Cu2FeF6 (P21/c); r2SCAN+U; mean Bader basin volume V_Bader of Cu: 9.5 Å^3; mean Bader basin volume V_Bader of Fe: 9.5 Å^3; mean Bader basin volume V_Bader of F: 13.6 Å^3
Ba6Rh2PdAg (R3); r²SCAN; mean Bader basin volume V_Bader of Ba: 35.6 Å^3; mean Bader basin volume V_Bader of Rh: 43.2 Å^3; mean Bader basin volume V_Bader of Pd: 44.8 Å^3; mean Bader basin volume V_Bader of Ag: 49.7 Å^3
IrV₂C (P6₃/mmc); r²SCAN; mean Bader basin volume V_Bader of V: 8.4 Å^3; mean Bader basin volume V_Bader of Ir: 18.9 Å^3; mean Bader basin volume V_Bader of C: 9.9 Å^3
Ni2IrGa3 (P4/mmm); r²SCAN; mean Bader basin volume V_Bader of Ni: 12.1 Å^3; mean Bader basin volume V_Bader of Ir: 17.9 Å^3; mean Bader basin volume V_Bader of Ga: 11.2 Å^3
MoNb₂Ti (P4/mmm); r²SCAN; mean Bader basin volume V_Bader of Ti: 12.7 Å^3; mean Bader basin volume V_Bader of Nb: 18.6 Å^3; mean Bader basin volume V_Bader of Mo: 18.6 Å^3
PuSrCl₆ (R3̄); r2SCAN+U; mean Bader basin volume V_Bader of Sr: 19.5 Å^3; mean Bader basin volume V_Bader of Pu: 18.0 Å^3; mean Bader basin volume V_Bader of Cl: 34.8 Å^3
Au2SeBr6 (C2/c); r2SCAN+rVV10; mean Bader basin volume V_Bader of Au: 27.5 Å^3; mean Bader basin volume V_Bader of Se: 16.2 Å^3; mean Bader basin volume V_Bader of Br: 32.8 Å^3
EuB2S4 (P21/c); r²SCAN; mean Bader basin volume V_Bader of Eu: 20.8 Å^3; mean Bader basin volume V_Bader of B: 3.6 Å^3; mean Bader basin volume V_Bader of S: 25.5 Å^3